Computed values

## Sc2TaNbN4 (P3m1), P3m1 order with 20% unlike pairs
PET-OMAD-S (machine-learned potential) results
volume per atom: 10.7 Å^3/atom

## LiCH3O3 (Pna21)
r2SCAN+D3(BJ) results
remark: doubtful: it includes the strain energy of another functional's geometry
enthalpy of formation: -1.31 eV/atom